Compound, Symmetry, Method, Sommerfeld constant γ from r2SCAN [mJ/(mol K²)]
H₃IrMg₂, "Fmmm, #69", r²SCAN with the coupling to phonons, 1.58
Sc2MoB6, P6/mmm, r²SCAN with the coupling to phonons, 3.22